With r2SCAN molecular dynamics, we obtain for one impact of a neutral 25 eV Ar atom on Si(111) with a monolayer of H in on-top sites (one per top-layer Si) (incident along the normal, aimed at a point 0.1 Å from the highest Si atom, on a line that passes 0.10 Å from H 1.5 Å above the top and 0.10 Å from Si at the top, slab at 0 K, depths below the host's highest atom, negative above it) (remark: one trajectory, not a mean) a depth of the projectile at t = 1.2 fs of -4.47 angstrom, a depth of the projectile at t = 7.1 fs of -3.82 angstrom, a depth of the projectile at t = 13 fs of -3.17 angstrom, a depth of the projectile at t = 19 fs of -2.55 angstrom, a depth of the projectile at t = 22.3 fs of -2.24 angstrom and a depth of the projectile at t = 26.4 fs of -1.92 angstrom.
With r2SCAN molecular dynamics, we obtain for one impact of a neutral 50 eV Ar atom on clean W(110) (incident at 75° from the normal, on a line that passes 1.79 Å from W at the top and 1.24 Å from W at the top, slab at 0 K, depths below the host's highest atom, negative above it) (remark: one trajectory, not a mean) a depth of the projectile at t = 25.9 fs of -3.27 angstrom, a depth of the projectile at t = 30.1 fs of -3.11 angstrom, a depth of the projectile at t = 64 fs of -1.96 angstrom, a depth of the projectile at t = 94 fs of -2.15 angstrom, a depth of the projectile at t = 127.9 fs of -3.17 angstrom and a depth of the projectile at t = 161.6 fs of -4.32 angstrom.